First-principles data

Task: estimate the SevenNet-0 (machine-learned potential) result for As9 Cs1 Mg12 Rb2 [Cmmm, orthorhombic].
Answer: ΔE_f -0.65 eV/atom

Q: What does r2SCAN meta-GGA give for Bi1 C2 Y4 Zn1 [P-6m2, hexagonal]?
A: The ΔE_f is -0.55 eV/atom.

Task: estimate the DFT (PBEsol) result for Hg2AlGa3Se4Te4 [C2].
Answer: ΔE_f -0.41 eV/atom

Q: What does revTPSS give for Bi1 Cd2 O6 Sb1 [R3, rhombohedral] (remark: doubtful: it includes the strain energy of another functional's geometry)?
A: The ΔE_f is -1.28 eV/atom.

Q: What does HSE06 hybrid DFT give for Ca3 S1 Si1 [Imma, orthorhombic] (remark: doubtful: it includes the strain energy of another functional's geometry)?
A: The ΔE_f is -1.04 eV/atom.

Task: estimate the DFT (PBEsol) result for Ge1 Nb4 Si3 W2 [Amm2, orthorhombic].
Answer: ΔE_f -0.49 eV/atom

Q: What does HSE06 hybrid DFT give for Pb6S5 [C2/m] (remark: doubtful: it includes the strain energy of another functional's geometry)?
A: The ΔE_f is -0.41 eV/atom.

Q: What does DFT (PBEsol) give for Bi1 F6 Mo1 [R-3, rhombohedral]?
A: The ΔE_f is -2.26 eV/atom.